Within DFT-HSE06, neutral scandium on the aluminum site (site 1 of 2) in Sc$_{4}$AgAl$_{3}$ in Pmmm (32-atom supercell, elemental reference states) (remark: doubtful: it includes the strain energy of another functional's geometry) is found to have an E$_{form}$ of 1.1 eV.
Within rSCAN, a neutral aluminum-site vacancy (site 4 of 4) in CaMg$_{3}$Al$_{8}$ in P3m1 (36-atom supercell, elemental reference states) (remark: doubtful: it includes the strain energy of another functional's geometry) is found to have an E$_{form}$ of 0.6 eV.